DFT results

Ir (111) on top of GaS (0001) | r2SCAN+rVV10 (remark: this method failed a lab check: work of separation) | work of separation (WoS): 0.79 J m⁻²
GdTaO4 (001) on top of GaAs (110) | r2SCAN+rVV10 | work of separation (WoS): 0.82 J m⁻² | shortest distance across the interface: 1.94 Å | interface dipole potential step ΔV: -0.49 eV
P-6m2 MoC(10-10) on R-3m RbErO2(0001) | r2SCAN+rVV10 (remark: this method failed a lab check: work of separation) | work of separation (WoS): 0.59 J m⁻²
InN (11-20) on top of AgAlS2 (101) | r2SCAN+rVV10 | work of separation (WoS): 1.27 J m⁻² | shortest distance across the interface: 1.85 Å | interface dipole potential step ΔV: -0.79 eV
Hf3Ge2 (100) on top of ThN (100) | r2SCAN+rVV10 | work of separation (WoS): 2.95 J m⁻² | shortest distance across the interface: 2.13 Å | contact potential difference Φ(Hf3Ge2) − Φ(ThN): 0.92 eV
Sn (100)/W-terminated W2B (001) stack | r2SCAN+rVV10 | interfacial cleavage energy: 3.27 J m⁻² | min(W_sep, 2γ_metal): 1.19 J m⁻² | θc: 0 degrees | equilibrium interface separation deq: 2.23 Å
c-BN (110) on top of cubic C (110) | r2SCAN+rVV10 | interfacial separation energy per unit area: 7.77 J m⁻² | minimum film–substrate interatomic distance: 1.52 Å | interfacial dipole shift: -0.79 eV
P63/mmc GaSe(0001) on P-3m1 HfS2(0001) | r2SCAN+rVV10 | work of separation (WoS): 0.29 J m⁻² | shortest distance across the interface: 3.71 Å | interface dipole potential step ΔV: -0.03 eV
I41md NbP(103) on Pnnm FeAs2(010) | r2SCAN+rVV10 (remark: this method failed a lab check: work of separation) | work of separation (WoS): 1.34 J m⁻²
HoMg (100) on top of Nb5Se4 (110) | r2SCAN+rVV10 | work of separation (WoS): 2.01 J m⁻² | shortest distance across the interface: 2.70 Å | contact potential difference Φ(HoMg) − Φ(Nb5Se4): -0.74 eV
WC (11-20) on top of monoclinic MoO2 (100) | r2SCAN+rVV10 | work of separation (WoS): 3.11 J m⁻² | shortest distance across the interface: 1.96 Å | contact potential difference Φ(WC) − Φ(MoO2): 0.37 eV
SrHg (110) on top of In2O3 (110) | r2SCAN+rVV10 (remark: this method failed a lab check: work of separation) | work of separation (WoS): 1.85 J m⁻²
PbSe (110) on top of RbDyS2 (10-14) | r2SCAN+rVV10 | work of separation (WoS): 0.47 J m⁻² | shortest distance across the interface: 2.92 Å | interface dipole potential step ΔV: 0.69 eV
CoAl (110)/Mo-terminated Mo3Si (110) stack | r2SCAN+rVV10 | interfacial cleavage energy: 4.73 J m⁻² | min(W_sep, 2γ_metal): 4.73 J m⁻² | θc: 40 degrees | equilibrium interface separation deq: 1.83 Å
Pd (001)/MoO2 (100) stack | r2SCAN+rVV10 | interfacial cleavage energy: 1.81 J m⁻² | min(W_sep, 2γ_metal): 1.81 J m⁻² | θc: 98 degrees | equilibrium interface separation deq: 1.74 Å
MnAs (10-11) on top of BeS (110) | r2SCAN+rVV10 (remark: this method failed a lab check: work of separation) | work of separation (WoS): 0.62 J m⁻²
BaSnO3 (100) on top of cubic CdSe (110) | r2SCAN+rVV10 | work of separation (WoS): 1.00 J m⁻² | shortest distance across the interface: 2.28 Å | interface dipole potential step ΔV: -1.10 eV
Cu2ZnGeTe4 (100) on top of VFeSb (110) | r2SCAN+rVV10 | work of separation (WoS): 1.84 J m⁻² | shortest distance across the interface: 2.32 Å | interface dipole potential step ΔV: 0.44 eV
Pb2O3 (100) on top of CdZnTe2 (100) [zincblende (110)] | r2SCAN+rVV10 | work of separation (WoS): 0.30 J m⁻² | shortest distance across the interface: 2.27 Å | interface dipole potential step ΔV: -1.14 eV
Ni3Sn4 (20-1) on top of Ni3N (10-11) | r2SCAN+rVV10 | work of separation (WoS): 3.36 J m⁻² | shortest distance across the interface: 2.29 Å | contact potential difference Φ(Ni3Sn4) − Φ(Ni3N): -0.03 eV
Al (110) on top of cubic GaN (110) | r2SCAN+rVV10 (remark: this method failed a lab check: work of separation) | work of separation (WoS): 2.18 J m⁻²
P213 PdGa(100) on Pm-3m Sc3InN(100) | r2SCAN+rVV10 | work of separation (WoS): 2.55 J m⁻² | shortest distance across the interface: 2.26 Å | contact potential difference Φ(PdGa) − Φ(Sc3InN): 1.23 eV
SrGa4 (112) on top of PtSn (10-11) | r2SCAN+rVV10 | work of separation (WoS): 2.16 J m⁻² | shortest distance across the interface: 2.36 Å | contact potential difference Φ(SrGa4) − Φ(PtSn): -1.08 eV
Ti (0001)/Al-terminated V2AlC (0001) stack | r2SCAN+rVV10 (remark: this method failed its lab check) | interfacial cleavage energy: 4.40 J m⁻² | min(W_sep, 2γ_metal): 4.40 J m⁻² | θc: 34 degrees